Calculated properties

DFT (PBE) gives NiPtGe2 (space group Pmc2_1) (biaxially strained by +2.4% in the (001) plane) a density of states within about 0.2 eV of the Fermi level of 0.361 states/eV per atom, an energy relative to the unstrained cell of 8.527 meV/atom and a mean in-plane stress, positive in tension of 3.739 GPa.